HISS run on (101)-oriented Ti6CSb2 surface (Fm-3m), thickness t = 4.8 Å (remark: doubtful: it includes the strain energy of another functional's geometry) finished: E_surf = 1.48 J/m2
MACE-MPA-0 (machine-learned potential) run on (010)-oriented calcium carbonate-IIIb surface, thickness t = 12.1 Å finished: E_surf = 0.51 J/m2; vs observed: CaCO3 (R-3c): surface energy = 0.23 J/m² (single crystal, solid-vapour)